DFT results

Task: estimate the rev-vdW-DF2 result for Ge2SbScTe5 (space group P3m1) (+2% uniaxial strain along [1-100]).
Answer: mean transverse strain -0.529 %

Task: estimate the DFT (PBE) result for rhombohedral lithium metaniobate (space group R3c, #161) (-0.5% uniaxial strain along [1-100]).
Answer: mean transverse strain 0.115 %

Task: estimate the DFT (PBEsol) result for HfZrGe2O8 (space group I-4, #82) (-3% uniaxial strain along [001]).
Answer: mean transverse strain 0.746 %

Task: estimate the DFT (r2SCAN) result for RuIn3 (space group P42/mnm) (+1.5% uniaxial strain along [001]).
Answer: mean transverse strain -0.438 %

Task: estimate the DFT (r2SCAN) result for AgInSn2 (space group P-6m2, #187) (-3% uniaxial strain along [11-20]).
Answer: mean transverse strain 1.884 %

Q: What does DFT (PBEsol) give for Ga3Al2Sb5 (space group R3m, #160) (-1.5% uniaxial strain along [1-100])?
A: The mean transverse strain is 0.388 %.

Task: estimate the DFT (r2SCAN) result for tetragonal potassium chlorostannate (space group P4/mnc, #128) (+1.5% uniaxial strain along [001]).
Answer: mean transverse strain -0.506 %

Task: estimate the DFT (PBEsol) result for lithium nitrate (space group R-3c, #167) (+1.5% uniaxial strain along [11-20]).
Answer: mean transverse strain -0.323 %